When the reaction O-Ti(OiPr)3* + H2O → O-Ti(OH)(OiPr)2* + iPrOH (co-reactant's ligand exchange; following O-H* + Ti(OiPr)4 → O-Ti(OiPr)3* + iPrOH; the grafted Ti is bonded to one O and one OH of the surface) on amorphous InGaZnO4 with 6.9 OH per nm² (1.16 nm² cell) is calculated with rev-vdW-DF2//r2SCAN+rVV10 (remark: r2SCAN+rVV10 missed its lab check on barriers; one patch of a glass that a learned potential made), the activation energy from the adsorbed state is 0.93 eV, the transition state energy with respect to the isolated reactants is -0.04 eV, the reverse barrier from the adsorbed products is 0.42 eV and the ΔE‡_overall, largest rise from any state to a subsequent one, desorption step included is 1.04 eV.